Computed values

vacancy-compensated La-doped Pca2₁ ZrO₂, La on 6.25% of cation sites and vacancies on 1.56% of O sites, (001) film at -3% biaxial strain, one quasi-random Zr30La2O63 cell, single domain, axis 1 the long one and 3 along the polarization as counted from fluorite / r2SCAN (remark: not checked against measurements; functionals disagree widely) / piezoelectric coefficient e33 -0.23 C m⁻²
Pca21 Y:ZrO₂ (6.25% Y on the cation sublattice, 1.56% compensating V_O on the O sublattice, dopants filling adjacent (001) cation planes in sequence), stress-free, Zr30Y2O63 cell, single domain, axis 1 the long one and 3 along the polarization as counted from fluorite / HSE06 (remark: not checked against measurements) / piezoelectric coefficient e33 -0.55 C m⁻² / piezoelectric coefficient e31 -0.99 C m⁻² / piezoelectric coefficient e32 -1.56 C m⁻² / piezoelectric coefficient e15 -0.14 C m⁻² / piezoelectric coefficient e24 0.89 C m⁻²
wurtzite GaN with Sc on 37.5% of the cation sites, stress-free, one quasi-random Ga30Sc18N48 cell, single domain / HSE06 (remark: not checked against measurements) / piezoelectric coefficient e33 1.74 C m⁻² / piezoelectric coefficient e31 -0.53 C m⁻² / piezoelectric coefficient e15 -0.23 C m⁻² / effective piezoelectric stress coefficient e31,f of a clamped film -1.50 C m⁻²
polar orthorhombic (Pca21) ZrO₂ with Sc on 6.25% of the cation sites and V on 6.25% of the cation sites, stress-free, one quasi-random Zr28Sc2V2O64 cell, single domain, axis 1 the long one and 3 along the polarization as counted from fluorite / r2SCAN+rVV10 (remark: not checked against measurements) / piezoelectric coefficient e33 -2.24 C m⁻² / piezoelectric coefficient e31 -2.55 C m⁻² / piezoelectric coefficient e32 -2.60 C m⁻² / piezoelectric coefficient e15 -0.47 C m⁻² / piezoelectric coefficient e24 0.72 C m⁻²